Computed values

tetragonal ZrSiO₄ (space group #141), silicon-site phosphorus, spin-polarized, total moment 0 μB at charge state +1 and 1 μB at charge state 0 by DD-r²SCAN (remark: one charge is never the lowest (negative U)) → (+/0) donor level above the valence band 6.58 eV, (+/0) donor level below the conduction band 1.09 eV
CuAu-type InGaAs₂, gallium-site rhenium, spin-polarized, total moment 1 μB at charge state +1 and 0 μB at charge state 0 by DD-r²SCAN → (+/0) donor level above the valence band 0.46 eV, (+/0) donor level below the conduction band 0.19 eV
bixbyite In2O3 (space group Ia-3), N on O's site next to a vacancy of In, on the In site with 6 O neighbours at a mean 2.19 Å, net spin 1 μB at charge +1 and 2 μB at charge 0, in a metastable form at charge +1 by r2SCAN (remark: one charge is never the lowest (negative U); this method missed its lab check) → (+/0) donor level above the valence band 1.10 eV, (+/0) donor level below the conduction band 0.57 eV
monoclinic As₂Se₃ (space group #14), arsenic-site rhodium, site 4e (3 × Se, mean bond length 2.42 Å) by HSE06 (remark: less sure for a partly filled d or f shell) → (0/-) acceptor level above the valence band 1.49 eV, (0/-) acceptor level below the conduction band 0.55 eV
B1 MgO, magnesium-site manganese, spin-polarized, total moment 4 μB at charge state +1 and 5 μB at charge state 0 by HSE06 → (+/0) donor level above the valence band 2.66 eV, (+/0) donor level below the conduction band 3.88 eV
Zn2SnO4 (space group P4122), interstitial As by HSE06 (remark: a lower state may be missing; the guest may have taken a host atom's site; an unsure finite-size correction; the host's gap may be too narrow; this method missed its lab check) → (5+/3+) transition level above the valence band 1.70 eV, (5+/3+) transition level below the conduction band 1.61 eV
monoclinic ZrO₂ (space group #14), zirconium-site silver, spin-polarized, total moment 1 μB at charge state 0 and 0 μB at charge state -1 by DD-r²SCAN (remark: one charge is never the lowest (negative U); the same atoms are lower as another defect) → (0/-) acceptor level above the valence band 1.50 eV, (0/-) acceptor level below the conduction band 4.51 eV
HfZrO₄ (space group #4), silver interstitial, ordered phase of the alloy by G0W0 from r²SCAN + r²SCAN relaxation energies (remark: a lower state may be missing; less sure for a partly filled d or f shell; the carriers may be the host's own; the host's gap may be too narrow; not converged with the cell's size; not checked against measurements) → (3+/2+) triple donor level above the valence band 0.77 eV, (2+/+) double donor level above the valence band 1.22 eV
cubic Ga₃AlP₄ (space group #215), aluminum-site arsenic, ordered phase of the alloy by HSE06 (remark: a charge may not be stable) → (0/-) acceptor level above the valence band 2.26 eV, (0/-) acceptor level below the conduction band 0.03 eV
monoclinic HfO₂ (space group #14), tin–lithium defect pair (Sn_Hf–Liᵢ), M_tot = 1 μ_B at q = 0, M_tot = 0 μ_B at q = -1, metastable state at q = 0 by DD-r²SCAN (remark: one charge is never the lowest (negative U)) → (0/-) acceptor level above the valence band 4.55 eV, (0/-) acceptor level below the conduction band 2.03 eV
sphalerite-type CdTe, cadmium-site ruthenium by r²SCAN+rVV10 with HSE06 band edges (remark: spin-orbit coupling matters here, and is left out; less sure for a partly filled d or f shell) → (2+/+) double donor level above the valence band 0.32 eV, (2+/+) double donor level below the conduction band 1.25 eV, (+/0) donor level above the valence band 0.71 eV, (+/0) donor level below the conduction band 0.86 eV, (0/-) acceptor level above the valence band 1.08 eV, (0/-) acceptor level below the conduction band 0.49 eV
4H-SiC (space group P63mc), Ge on Si's site next to Mg on Si's site, on the hexagonal site of Si and the quasi-cubic site of Si, net spin 1 μB at charge -1 and 0 μB at charge -2 by HSE06 (remark: the pair isn't bound at some charges) → (-/2-) double acceptor level above the valence band 1.21 eV, (-/2-) double acceptor level below the conduction band 1.93 eV